First-principles data

compound & system & method & remark & segregation energy from a substitutional site in bulk Mo (negative if bound) [eV] \\
\hline
S-doped Σ5 (210)[001] symmetric tilt grain boundary of bcc Mo & substitutional at a Mo site 0.7 Å from the GB plane, one solute per 0.89 nm² & r²SCAN & this method missed its lab check & -2.70 \\